gas-phase EI fragmentation pathway YI₂(OH) + e⁻ → [YI₂]⁺ + OH + 2e⁻ by PBE0-D3(BJ)//ωB97X-D3(BJ) (remark: not checked against measurements) => reaction threshold energy from thermochemistry at 0 K 11.89 eV
an O vacancy near the interface of orthorhombic Hf0.5Zr0.5O2(100) on amorphous SiO2, 1.8 Å into the orthorhombic Hf0.5Zr0.5O2 from interface 1, at a site bonded to 2 Hf + 1 Zr by HISS (remark: one site in one model; the same calculation in HSE06 missed its lab check) => disproportionation energy U_eff for 2 D^q → D^(q+1) + D^(q−1), q = 0 1.29 eV, disproportionation energy U_eff for 2 D^q → D^(q+1) + D^(q−1), q = -1 -0.09 eV